First-principles data

- cyclo[CH(SiCl3)CHCHCHCH]* → cyclo[CH(SiCl2)CHCHCHCH]* + Cl* on Si-terminated tetragonal MoSi2(112): r2SCAN+rVV10//rev-vdW-DF2 (remark: not checked against measurements; the surface itself rearranges) reaction energy (each species adsorbed separately) -1.06 eV
- molybdenite (MoS2) (P6_3/mmc, No. 194), Ta_i: HSE06 hybrid DFT (remark: a lower state may be missing; spin-orbit coupling matters here, and is left out; less sure for a partly filled d or f shell; a charge may not be stable; this method missed its lab check) transition level above valence band (+3/+2) 0.15 eV, transition level below conduction band (+3/+2) 1.30 eV
- amorphous In-Ga-Zn oxide (In:Ga:Zn = 5:1:6), In atom (neighbours O at 2.08, 2.11, 2.12, 2.23 and 2.23 Å; nearest metal Zn at 2.92 Å; 4.81 Å from the defect) at an O vacancy (charge +1; the missing O was bonded to 2 In, 1 Ga and 1 Zn; nearest metals Ga at 1.8 Å, In at 2.0 Å, Zn at 2.4 Å, In at 2.7 Å and In at 3.6 Å): LAK on r2SCAN geometries (remark: not checked against measurements; a learned potential made the glass; the isotropic part lacks core polarization; this form is never the stable one in HSE06) isotropic ¹¹⁵In hyperfine coupling 58.5 MHz, principal ¹¹⁵In hyperfine value (smallest in size) 54.9 MHz, principal ¹¹⁵In hyperfine value (middle in size) 55.1 MHz, principal ¹¹⁵In hyperfine value (largest in size) 65.4 MHz
- single gas-phase pair of neutral Be and I atoms, lowest-energy state found, classical scattering from the repulsive branch, as a function of c.m. collision energy: scalar-relativistic r2SCAN (remark: not checked against measurements; the basis may hold a barely bound electron too tightly) momentum-transfer cross section (at 3000 eV) 0.256 Å²
- low-density amorphous InGaZnO4 (4.75 g/cm³), O atom (bonded to 1 In and 3 Zn; 2.94 Å from the defect) at an O vacancy holding two H (charge 0; as two H on metals; the missing O was bonded to 2 In, 1 Ga and 1 Zn; nearest metals Zn at 2.0 Å, Ga at 2.4 Å, In at 2.5 Å, In at 2.5 Å and Ga at 3.3 Å): LAK on r2SCAN geometries (remark: such values missed their lab check; a learned potential made the glass) quadrupole coupling C_Q of ¹⁷O -1.73 MHz
- gas-phase reaction W((CH3)3CN)2(N(CH3)2)2 → W(CH3C(CH3)N)((CH3)3CN)(N(CH3)2)2 + CH3: ωB97M-V//PBE0-D3(BJ) (remark: not checked against measurements) reaction enthalpy at 298 K 293.1 kJ/mol
- zinc-blende Si0.5Ge0.5, (H_i + C_Si) complex, an ordered alloy, charge 0, spin 1/2, about C3v symmetry, nucleus: Ge with 4 Si at 2.39 to 2.40 Å, 7.54 Å from the atom with the most spin, mean of 3 alike: DD-PBE0 on HSE06 geometries net spin on the atom (in its Voronoi cell) 0.007 electrons
- bare (010) surface of NiSi (space group Pnma, b < a and b < c), surface Ni atom (bonded to 5 Si, and to Al of the adsorbate; 0.1 Å below the adsorbate-free surface's top heavy atom) beside intact adsorbed AlEt3, θ = 0.89 nm⁻²: RPBE ΔSCF on r2SCAN+rVV10 geometries (remark: its lab check passed, but had no case like this; the thin slab distorts; the surface is metastable, as it has a lower form; at best metastable, as a reacted form is lower) core-level Ni 2p3/2 binding-energy shift (relative to the substrate's own line) -0.54 eV
- amorphous indium-zinc oxide (1:1 In:Zn), In atom (bonded to 6 O at 2.09 to 2.33 Å), sample 4, generated by quenching, no defect introduced: r2SCAN with semicore states (remark: such values missed their lab check, which had only other elements; a learned potential made the glass) quadrupole coupling C_Q of ¹¹⁵In -260 MHz
- CoSi2 (Fm-3m, No. 225), freestanding 1.23 nm (111) film, 12 atomic layers thick, terminated on each side by Si 0.77 Å above the next Co plane before relaxation, ordered top-side N adsorption at 8.2×10¹⁴ atoms/cm², [1-21] transport at 300 K: RPBE on rescaled r2SCAN geometries (remark: not checked against measurements) ballistic conductance per width 11.2 G₀/nm, ballistic conductance per cross-sectional area 0.697 ×10¹⁵ S/m², ratio to the bulk's ballistic conductance per area 0.874, ratio to the bulk's conductivity (at the same constant relaxation time) 0.576, ratio to the clean film's ballistic conductance (along the same crystal direction) 0.839
- amorphous Ga-Zn oxide (Ga:Zn = 2:1), Zn atom (neighbours O at 1.87, 1.91, 2.08 and 2.10 Å; nearest metal Ga at 2.68 Å; 2.24 Å from the defect) at interstitial H (charge +1; as a hydroxyl; nearest metals Zn at 2.2 Å, Zn at 2.4 Å, Zn at 2.5 Å, Ga at 2.7 Å and Zn at 2.9 Å): HSE06 on r2SCAN geometries (remark: such values missed their lab check; a learned potential made the glass) quadrupole coupling C_Q of ⁶⁷Zn -37.3 MHz, field-gradient asymmetry η 0.55
- atomic hydrogen adsorbed as a layer on Al/Ni-terminated NiAl(110), slab cell with a surface area of 0.94 nm²: RPBE//rev-vdW-DF2 (remark: not checked against measurements) mean formation energy per adsorbate (14.9 per nm², against H2(g)) -0.02 eV, mean formation energy per adsorbate (17.0 per nm², against H2(g)) 0.00 eV
- monolayer h-BN, etch step F2(g) → F (near the surface, with no covalent bond to it) + F (on 1 B) (F2 breaking its F-F bond), 1.35 nm² cell: HSE06-D3(BJ)//r2SCAN+rVV10 (remark: not checked against measurements; a spin crossing wasn't calculated; a structure isn't fully relaxed; its electronic state is in doubt) reverse barrier 0.23 eV
- substitutional Al on the Ru site at the RuAl(110)/Ti(0001) coincidence interface, one antisite per 1.26 nm² of interface, 10:18 surface-cell match, rotation angle 5.3°, Ti under -2.2% and -4.2% in-plane strain: r2SCAN meta-GGA (remark: not checked against measurements; an idealized interface, with no sites tried inside the Ti; a lower structure may exist; a lower, rearranged form isn't counted) segregation energy from a substitutional site in bulk RuAl (negative if bound) (most stable site) 0.11 eV
- reaction Rh(MeCp)(chd)(g) + 24 HCOOH(g) → Rh(s) + 36 CO(g) + 39/2 H2(g) + 12 H2O(g), chd: 1,3-cyclohexadiene: rev-vdW-DF2 (remark: this method missed its lab check, putting depositions too far uphill) electronic reaction energy 38.76 eV, reaction free energy with each gas at 1 bar (200 °C) 3.90 eV, reaction free energy with each gas at 1 bar (300 °C) -2.12 eV, reaction free energy with each gas at 1 bar (400 °C) -8.15 eV
- the gas-phase ligand exchange SiH(CH3)3 + Zn(C2H5)2 → SiH(CH2CH3)(CH3)2 + Zn(C2H5)(CH3): ωB97X-D3(BJ) reaction entropy at 298 K and 1 bar 17.3 J/(mol K), zero-point contribution to the reaction enthalpy -0.6 kJ/mol
- clean Cu(111) single-crystal surface, ordered monolayer of the thiol C6H5F9S (R-SH → RS* + ½ H2, R = 1H,1H,2H,2H-perfluorohexyl), grafting density 3.64 molecules/nm², 2 per simulation cell: optB88-vdW on rev-vdW-DF2 geometries (remark: this kind of calculation missed its lab check; without the metal adatoms that real thiolates bind; such changes were mostly too negative; noisy by about 0.05 eV) change in work function on coating 0.33 eV
- N_O defect in amorphous Ga2O3, at the position of a host O atom formerly bound to Ga (1.83 Å), Ga (1.91 Å) and Ga (1.92 Å): HISS (remark: a learned potential made the glass; not checked against measurements, and a related check on crystals missed; a single hole may be bound too weakly; one site in one model) effective correlation energy U 0.96 eV
- uncovered (110) face of tungsten, Si atom (in H7NSi3; bonded to 3 H and N, and to 2 W of the surface) of reacted trisilylamine (split into H8NSi3 (on W) and H (on W)), θ = 0.88 nm⁻²: r2SCAN on r2SCAN+rVV10 geometries (remark: other products may be lower) Bader charge of Si (ground state) 1.97 e, Bader charge of Si (with the core hole, counting its charge) 1.03 e, adsorbate's gain of Bader electrons with the core hole (which overstates the charge transfer) 1.05
- dissociation of adsorbed SiN into adsorbed N and Si on Al/Sc-terminated Al3Sc(111): rev-vdW-DF2 N-Si distance in the transition state (breaking bond) 2.37 Å, magnitude of the transition state's imaginary frequency (rigid slab) 151 cm-1, net Bader charge on the adsorbate in the transition state -2.84 e, zero-point correction to the forward barrier -0.02 eV
- gaseous BMeF2: PBE0-D3(BJ) dipole moment 1.69 D, HOMO energy -10.28 eV, calculated HOMO-LUMO gap 10.04 eV, zero-point energy 120.9 kJ/mol, standard entropy at 298 K 289 J/(mol K), harmonic wavenumber of the strongest infrared band 1387 cm-1
- InN, O_i: r2SCAN with HSE06 band edges (remark: a charge may not be stable; a lower state may be missing; a further charge may be stable; this method missed its lab check) highest stable charge 2 e
- gaseous SbCl3(PH3): PBE0-D3(BJ) dipole moment 4.09 D, HOMO energy -7.98 eV, calculated HOMO-LUMO gap 6.15 eV, zero-point energy 75.7 kJ/mol, standard entropy at 298 K 435 J/(mol K), harmonic wavenumber of the strongest infrared band 347 cm-1
- decomposition of surface-bound Mo(cyclo-CCHCHCHCH)(CH2CHCH2)(CO)2 to adsorbed Mo(CH2CHCH2)(CO)2 and adsorbed cyclo-CCHCHCHCH on molybdenum (111): r2SCAN+rVV10//rev-vdW-DF2 (remark: the same calculation in rev-vdW-DF2 missed its lab check; the saddle has no imaginary mode on a rigid slab; the barrier may be far too high, as the path may not begin at the reactant's lowest pose) activation barrier from the adsorbed reactant 0.47 eV